Calculated properties

formula  space group  system  method  remark  effective energy of formation of the defect at 300 °C, stoichiometric crystal [eV]
ruthenium monoaluminide  #221  vacancy on the Al sublattice (V_Al)  r2SCAN meta-GGA  this method missed its lab check on diffusion in compounds; its lowest form is Ru vacancy plus Ru on Al's site; uses lower magnetic states in which it wasn't relaxed  2.51